Calculations on a neutral vanadium vacancy in VMg2N3 [Cmc21] (V-rich regime) with DFT-r2SCAN yield an E_form of 8.62 eV.
With DFT-PBEsol, we obtain for Ti5P3 [P63/mcm] a compression modulus of 165 GPa.
With DFT-PBEsol, we obtain for the (111) face of L21 InAu2Pr (remark: perhaps lowered by a distortion) an E_surf of 1.07 J/m2.
With DFT-r2SCAN, we obtain for Pd3NaB [Pm-3m] a total magnetic moment per atom of 0.00 μB per atom.
With DFT-r2SCAN, we obtain for the (011) face of AlNb5C2 [Immm] an E_surf of 2.30 J/m2.
Calculations on TaZrS4 [P2/m] with rev-vdW-DF2 yield a crystallographic density Dx of 5.38 g/cm3, an energy above the convex hull of competing phases of 34 meV/atom and a Fermi-level density of states of 0.36 per eV per atom.
With DFT-r2SCAN, we obtain for GaPr3O6 [Cmc21] a shear modulus of elasticity of 54 GPa and an E-modulus of 142 GPa.
Calculations on Cu15La16NaSb32 [I-42m] with r2SCAN+rVV10 yield a total magnetic moment per atom of 0.00 μB per atom.
With r2SCAN+rVV10, we obtain for the (14-50) face of Pd4Lu3 [R-3] a work function φ of 3.83 eV.
With r2SCAN+rVV10, we obtain for the (010) face of orthorhombic perovskite scandium aluminate a semilocal IP of 5.80 eV and a CBM depth below vacuum (semi-local functional) of 0.61 eV.
With DFT-r2SCAN, we obtain for the (102) face of Pd4CaP3 [P4/mmm] a work function φ of 4.09 eV.
With DFT-r2SCAN, we obtain for the (100) face of TiHfSi4O12 [C2] an E_vac − E_VBM of 8.43 eV.